Calculated properties

According to HSE06 ΔSCF on r2SCAN+rVV10 geometries, a surface Al atom (bonded to 4 O and F, and to O of the adsorbate; 1.7 Å below the adsorbate-free surface's top heavy atom) beside intact adsorbed HCOOH on F-terminated amorphous Al2O3 (7.2 F nm⁻²) (coverage 0.90 per nm²) (remark: its lab check passed, but had no case like this; one small patch, and a learned potential made the glass; the surface is metastable, as it has a lower form; its calibration, in a metal, may not carry over) has an Al 2p3/2 core-level binding energy (CLBE, from the surface's pre-adsorption vacuum level, aligned to one measured peak) of 81.95 eV.